DFT results

Q: What does HSE06 give for MgPbSn2Te4 (space group P2/m, no. 10) (at the lattice parameters of MgSn2CdTe4) (remark: doubtful: so small a gap may close between the k-points)?
A: The computed electronic band gap is 0.03 eV.

Task: estimate the HSE06 result for Fe2GeMn2Sc4Si3 (space group Pm, no. 6) ((010)-plane biaxial strain: -3%).
Answer: computed electronic band gap 0.00 eV

Q: What does BLYP+D3(BJ) give for GaB4As3PSb (space group P1) (at 3 GPa)?
A: The computed electronic band gap is 1.19 eV.

Task: estimate the PBEsol+DMFT result for CaFeGe2Ir (space group C2, no. 5).
Answer: computed electronic band gap 0.00 eV

Q: What does r2SCAN give for LaMn2Si2N (space group Cmmm) (-1% uniaxial strain along [100])?
A: The computed electronic band gap is 0.00 eV.

Q: What does HSE06 give for CrGa3 (space group I4/mmm) (on the lattice of CrAl3)?
A: The computed electronic band gap is 0.00 eV.

Q: What does LDA give for Cs2S5 (space group C2/m, no. 12)?
A: The computed electronic band gap is 1.35 eV.

Q: What does rVV10 give for Nb2W2S7Se (space group P3m1)?
A: The computed electronic band gap is 0.00 eV.

Task: estimate the vdW-DF3-opt2 result for KAg3ZrSe2S2 (space group Cmm2) (+3% biaxial strain in the (001) plane).
Answer: computed electronic band gap 0.95 eV

Task: estimate the HSE06 result for Hf3N6NbZr2 (space group P3m1, no. 156).
Answer: computed electronic band gap 0.00 eV

Task: estimate the HSE06 result for Al5Cu6Ti (space group Cmmm, no. 65).
Answer: computed electronic band gap 0.00 eV

Q: What does HSE06 give for antifluorite Cl6K2Re (uniaxial strain ε = +3% along [001]) (remark: not the ground state)?
A: The computed electronic band gap is 2.77 eV.

Q: What does LDA give for Cs4NaLiB2P4 (space group Cm)?
A: The computed electronic band gap is 1.58 eV.

Q: What does r²SCAN+SOC give for CSb2Sc4 (space group I4/mmm, no. 139)?
A: The computed electronic band gap is 0.00 eV.

Task: estimate the WC result for Ba4Ga3Ge (space group Pmm2).
Answer: computed electronic band gap 0.00 eV

Q: What does r2SCAN give for AuInO2 (space group P63/mmc, no. 194)?
A: The computed electronic band gap is 0.27 eV.

Task: estimate the vdW-DF-C09 result for BiCu2 (space group P63/mmc, no. 194) (at the lattice parameters of Cu2In).
Answer: computed electronic band gap 0.00 eV

Q: What does HSE06 give for Ag2Al6CoRu (space group P3m1, no. 156) ((10-10)-plane biaxial strain: -3.6%)?
A: The computed electronic band gap is 0.00 eV.

Q: What does HISS give for Fe2PdB2 (space group P4/mbm)?
A: The computed electronic band gap is 0.00 eV.

Task: estimate the MS2 result for SrC6 (space group Pm-3m) (on the lattice of SrB6).
Answer: computed electronic band gap 0.00 eV
Experimentally, unstrained SrC6 (P63/mmc) has a band gap of 0 eV (a metal, no gap).

Task: estimate the r2SCAN result for In3TeSeS2 (space group P-1) (P-1 order with 80% unlike pairs).
Answer: computed electronic band gap 0.00 eV

Q: What does r²SCAN+D3(BJ) give for SeSiTa2Te (space group P3m1, no. 156) (uniaxial strain ε = -1% along [1-100])?
A: The computed electronic band gap is 0.00 eV.

Q: What does HSEsol give for ZrMn4In (space group F-43m) (spins up-up-down-down)?
A: The computed electronic band gap is 0.00 eV.

Q: What does r²SCAN+D3(BJ) give for C6H21GaN3P (space group Cc, no. 9)?
A: The computed electronic band gap is 5.01 eV.